DFT results

Compound	Theory	W_sep [J/m2]	Shortest interatomic distance across the interface [Å]	Φ(film) − Φ(substrate) [eV]
Ta3B2 (110)/Au (111)	r²SCAN+rVV10	4.23	2.72	-0.247